DFT results

formula; space group; case; theory; remark; result
gaseous SiH2(NMe2); -; name: (dimethylamido)dihydridosilicon; B2GP-PLYP-D3(BJ)//ωB97X-D3(BJ); not checked against measurements; "first vertical ionization energy 6.97 eV; adiabatic ionization potential 6.19 eV; vertical EA 0.26 eV; adiabatic EA 0.98 eV; anion VDE 1.80 eV"
wurtzite aluminium nitride; P6₃mc; Sb-for-Al substitution, charge +2, no free-carrier scattering, averaged over directions; HSE06 (partly with r2SCAN force constants) + T-matrix and Boltzmann transport; "the same calculation in r2SCAN missed its lab check on dopants that give free carriers; the defect's scattering is probably a little low"; "defect concentration for a 10% reduction in lattice thermal conductivity at room temperature 2.7e+18 per cm³; defect concentration for a 50% reduction in lattice thermal conductivity at room temperature 4.9e+19 per cm³"
zinc monoxide (ZnO); P6₃mc; IDB* inversion domain boundary on (101̄0), under 2% tensile biaxial strain in the plane, repeated every 30 Å; HSE06 on r2SCAN geometries; "not checked against measurements; a shift away from the gap comes only from the repetition"; "calculated bandgap narrowing -0.009 eV; ΔE_VBM (E_VBM minus that of the perfect crystal) 0.006 eV; E_CBM − E_CBM(perfect crystal) 0.016 eV"
BN; F-43m; interstitial O, charge -2, no free-carrier scattering, 1e20 defects/cm³; r2SCAN + T-matrix and Boltzmann transport; "this method missed its lab check on dopants that give free carriers; the defect's scattering is probably a little low"; "phonon thermal conductivity k_ph at room temperature for a Casimir length of 20 nm 45.0 W/(m·K); phonon thermal conductivity k_ph at room temperature for a Casimir length of 100 nm 90.9 W/(m·K); phonon thermal conductivity k_ph at room temperature for a Casimir length of 1000 nm 158 W/(m·K)"
Ce-doped o-ZrO₂ (Pca2₁) at 12.5% of the cation sites, with the dopants layered in successive adjacent cation planes perpendicular to b; -; stress-free, Zr28Ce4O64 cell, uniform polarization reversal with the polar and spacer layers swapping roles; DFT-PBEsol; not checked against measurements; "transition-state energy for polarization switching, relative to the initial polar state 18.8 meV per formula unit; reaction energy of polarization switching, E_final − E_initial, without dopant rearrangement 0.0 meV per formula unit; half the switched polarization along c 46.3 μC/cm2"
the reaction Al(CH3CH(CH2)CH3)3Cl* + CoCl* → Al(CH3CH(CH2)CH3)2Cl* + Co(CH3CH(CH2)CH3)Cl* on Al/Co-terminated CoAl(110); -; -; harmonic transition-state theory on rev-vdW-DF2; "this method missed its lab check on barriers; the program warned about an electronic state; further bonds break past the saddle"; "log10 of the forward rate constant in s⁻¹ at 200 °C, per site at unit coverages 2.2; log10 of the forward rate constant in s⁻¹ at 300 °C, per site at unit coverages 4.0; log10 of the forward rate constant in s⁻¹ at 400 °C, per site at unit coverages 5.3; log10 of the reverse rate coefficient in s⁻¹ per surface site at 300 °C, for unit coverages of the reacting species -1.4"
4H-carborundum; -; complex of a vacancy on the C sublattice and a Ti-for-Si substitution, 4H polytype, charge +1, spin 1/2, on the hexagonal site of C and the quasi-cubic site of Si, about Cs symmetry, nucleus: C with 4 Si at 1.86 to 1.89 Å, 3.64 Å from the atom with the most spin, mean of 2 alike; DD-PBE0 on HSE06 geometries; -; "isotropic HFCC for ¹³C 10.2 MHz; b(¹³C) (where A∥ = a + 2b) 2.61 MHz; site spin magnetisation (Voronoi-cell integration) 0.027 electrons"
the gas-phase reaction Ag(OEt) → AgH + MeCHO; -; -; transition-state theory on ωB97M(2)//PBE0-D3(BJ); not checked against measurements; "log10(k∞/s⁻¹) at 200 °C 0.9; log10(k∞/s⁻¹) at 300 °C 3.1; log10(k∞/s⁻¹) at 400 °C 4.7"
the reaction Zr(CH3NCH2)(N(CH3)2)2(Cp)* → Zr(N(CH3)2)2(Cp)* + CH3NCH2* on Si-terminated ZrSi2(021) (axes c < a < b); -; -; harmonic transition-state theory on optB88-vdW//rev-vdW-DF2; the same calculation in rev-vdW-DF2 missed its lab check on barriers; "log10 of the forward rate constant in s⁻¹ at 200 °C 1.5; log10 of the forward rate constant in s⁻¹ at 300 °C 3.5; log10 of the forward rate constant in s⁻¹ at 400 °C 5.0; log10 of the reverse rate coefficient in s⁻¹ per surface site at 300 °C, for unit coverages of the reacting species -2.2"
Al(N(CH3)2)(acac) adsorbed on Al/Rh-terminated RhAl(110); -; acac: acetylacetonate; RPBE//rev-vdW-DF2; the same calculation in rev-vdW-DF2 missed its lab check; formation energy relative to Al(s), CH₄(g), H₂O(g), NH₃(g) and H₂(g) 5.73 eV
monoclinic ZrO2; P21/c; Fe on Zr's site, charge 0, spin 2, about C1 symmetry, nucleus: O with 1 Fe at 2.00 Å and 3 Zr at 2.20 to 2.36 Å, 2.0 Å from the atom with the most spin; r2SCAN on HSE06 geometries; "the ground state is unsure; in a test radical the isotropic part was over 25% off the all-electron value"; "isotropic ¹⁷O HFCC -4.13 MHz; axial component of the ¹⁷O hyperfine tensor, (A∥ − A_iso)/2 1.62 MHz"
the C54 TiSi2(001) / 6.8 C atoms per nm² / C54 TiSi2(001) junction; -; listed from the bottom up, close-packed rows parallel, with a the shortest axis and c the longest; DFT-PBEsol; "the same calculation in r2SCAN missed its lab check; an idealized interface; a lower structure may exist"; work of separation for the easiest cleavage plane 2.46 J m⁻²